Computed values

compound; symmetry; system; functional; remark; result
HfZrC2; R-3m; neutral C vacancy, 28-atom cell; r²SCAN; -; "mean outward shift of the defect site's first shell of neighbours 0.090 Å; largest shift of a host atom 0.093 Å"
cubic barium metatitanate; Pm-3m; neutral Ti vacancy (V_Ti), supercell of 35 atoms; GGA-PBEsol; -; "mean outward shift of the defect site's first shell of neighbours 0.205 Å; largest shift of a host atom 0.208 Å"
ScSb3Te6; Cm; neutral Te vacancy (site 3 of 6), 30-atom cell; PBE+D3(BJ); -; "mean outward shift of the defect site's first shell of neighbours 0.293 Å; largest shift of a host atom 0.320 Å"
Cu4BN2Cl; P4/mmm; neutral Cl-on-N antisite defect (Cl_N), supercell of 32 atoms; GGA-PBEsol; doubtful: the result may have an error that comes from the set-up or the analysis; mean outward shift of the defect site's first shell of neighbours 0.335 Å
Ti2NbAl9 intermetallic; P-1; neutral Al vacancy (V_Al) (site 4 of 4), supercell of 24 atoms; r²SCAN; -; "mean outward shift of the defect site's first shell of neighbours -0.011 Å; largest shift of a host atom 0.048 Å"
hafnium zirconium titanium oxide HfZrTi2O8; P2; neutral Hf-on-Ti antisite defect (Hf_Ti) (site 2 of 2), supercell of 24 atoms; GGA-PBEsol; -; "mean outward shift of the defect site's first shell of neighbours 0.109 Å; largest shift of a host atom 0.121 Å"
strontium zirconium titanium oxide Sr2ZrTiO6; I4/m; neutral Sr vacancy (V_Sr), supercell of 30 atoms; GGA-PBEsol; -; "mean outward shift of the defect site's first shell of neighbours 0.071 Å; largest shift of a host atom 0.296 Å"
GaAlNAs; P3m1; neutral N vacancy (V_N), supercell of 36 atoms; GGA-PBEsol; -; "mean outward shift of the defect site's first shell of neighbours -0.158 Å; largest shift of a host atom 0.914 Å"